DFT-r2SCAN run on Chevrel-phase Mo3Te4 finished: magnetic moment = 0.0 μB/atom
r2SCAN+rVV10 run on tetragonal Cu2WS4(001)/cubic ZnSe(100) stack finished: work of separation = 0.413 J/m², shortest distance across = 2.83 Å, interface dipole = -0.940 eV
r2SCAN+rVV10 run on 1T-NbTe2 [P-3m1, trigonal] finished: density = 7.09 g/cm³, energy above competing phases = 33 meV/atom, cohesive energy = 4.44 eV/atom, states at Fermi level = 0.57 per eV per atom [experiment: NbTe2 (monoclinic, distorted octahedral, C2/m): density 7.37 g/cm³]
r2SCAN+rVV10 run on TiS3 monolayer in contact with Nb(100) (remark: the sheet didn't stay whole) finished: unrelaxed work of separation = 6.92 J/m², spacing = 1.36 Å, work function of the contact = 3.60 eV, change of vacuum level on adding the sheet = 1.18 eV
r2SCAN+rVV10 run on cubic Li(111)/cubic CoSi2(111) stack finished: work of separation = 2.45 J/m², shortest distance across = 2.41 Å, contact potential = -2.31 eV
r2SCAN+rVV10 with HSE06 band edges run on cubic PtP2(100)/cubic LiF(100) heterojunction finished: valence offset (film less substrate) = 3.55 eV, conduction offset (film less substrate) = -6.54 eV
DFT-r2SCAN run on Hf/amorphous ZrO2 interface (remark: a learned potential made the glass) finished: work function of the parted electrode = 3.54 eV, unrelaxed work of separation = 4.61 J/m²
r2SCAN with HSE06 band edges run on W3Pd on amorphous SiO2 (remark: a learned potential made the glass; doubtful) finished: hole barrier = 4.98 eV
r2SCAN+rVV10 with HSE06 band edges run on Nb(110) on top of Al-ended LiAlO2(101) (γ-LiAlO2 structure) finished: electron barrier = 2.70 eV
r2SCAN+rVV10 with HSE06 band edges run on TiAl(101) on Sr-ended SrHfO3(101) (orthorhombic perovskite structure) finished: electron barrier = 1.58 eV
r2SCAN+rVV10 with HSE06 band edges run on orthorhombic KAs(001)/cubic BP(110) heterojunction finished: valence offset (film less substrate) = 1.09 eV, conduction offset (film less substrate) = 0.482 eV
r2SCAN+rVV10 run on hexagonal Hf(0001)/orthorhombic AlInN2(010) [wurtzite (10-10)] stack (remark: this method failed a lab check: work of separation) finished: work of separation = 4.11 J/m²